First-principles data

r2SCAN meta-GGA gives the (321) surface of cubic Ca$_{3}$Cu$_{4}$Zn$_{4}$ intermetallic (I-43m, No. 217) a surface energy γ of 1.06 J m-2.

r2SCAN meta-GGA gives YbP (Fm-3m) a net magnetization of 0.00 μ_B/atom.

r2SCAN+D4, from the optical spectrum predicts that orthorhombic La$_{2}$Au intermetallic (Pnma, No. 62) has a Drude plasma energy ħω_p of 2.82 eV.

r2SCAN meta-GGA predicts that hexagonal Y$_{3}$Pd$_{2}$In$_{3}$ intermetallic (P-62m, No. 189) has a net magnetization of 0.00 μ_B/atom.

r2SCAN+rVV10 gives tetragonal potassium iridium antimonide KIr$_{2}$Sb$_{2}$ (I4/mmm, No. 139) a net magnetization of 0.00 μ_B/atom.

phonons alone in r2SCAN, at 300 K predicts that trigonal lithium calcium nickel germanide (LiCaNi2Ge2) (P-3m1, trigonal) has an electron mean free path λ at 300 K (r2SCAN) of 9.8 nm.

r2SCAN meta-GGA gives rhombohedral zirconium nitride Zr$_{3}$N$_{2}$ (R-3c, No. 167) a mean imaginary relative permittivity ε″ due to interband transitions in the 800–2500 nm range of 31.1, a spectrally averaged (700–1350 nm) volume-normalised absorption of a small nanosphere in water of 7.0 μm² per μm³ and a spectrally averaged (400–700 nm) volume-normalised absorption of a small nanosphere in water of 17.6 μm² per μm³.

HSE06 hybrid DFT predicts that monoclinic magnesium vanadium oxide Mg$_{2}$V$_{2}$O$_{7}$ (C2/c, No. 15) has a ΔE$_{f}$ of -2.65 eV/atom. Experiment gives Mg2V2O7 (phase not stated) a formation enthalpy of -2834.5 kJ/mol (298 K).

r2SCAN+U gives monoclinic niobium vanadium oxide NbVO$_{4}$ (P2$_{1}$/c, No. 14) a density of 5.31 g/cm3 and an energy above the lowest-energy combination of other phases of 19 meV atom⁻¹.

Boltzmann equation in r2SCAN gives monoclinic magnesium zinc oxide Mg$_{3}$ZnO$_{4}$ (Cm, No. 8) a coherence fraction κ$_{C}$/(κ$_{P}$ + κ$_{C}$) at 300 K from r2SCAN BTE calculations of 1.00 %, a lattice thermal conductivity anisotropy ratio κ$_{max}$/κ$_{min}$ at 300 K (BTE, r2SCAN) of 1.35, a lowest directional κ$_{L}$ at 300 K (r2SCAN, phonon BTE) of 30.66 W/mK, an average frequency-normalised phonon linewidth at 300 K (Boltzmann transport, r2SCAN) of 0.70 %, an average lattice thermal conductivity at 300 K from the Boltzmann transport equation with r2SCAN of 34.69 W/mK and a r²SCAN κ$_{l}$,avg at T = 300 K and grain size d = 20 nm of 10.7 W/mK.

Meep, on r2SCAN gives cubic Fe$_{13}$Pt$_{3}$ intermetallic (Pm-3m, No. 221) a WGP ER (λ = 248 nm) of 20.4 dB and an optical transmission through the wire-grid polarizer (WGP) at 248 nm of 45 %.

r2SCAN with the coupling to phonons predicts that monoclinic bismuth scandium selenide BiSc$_{3}$Se$_{2}$ (C2/c, No. 15) has a Sommerfeld constant γ from r2SCAN of 12.72 mJ/(mol K²).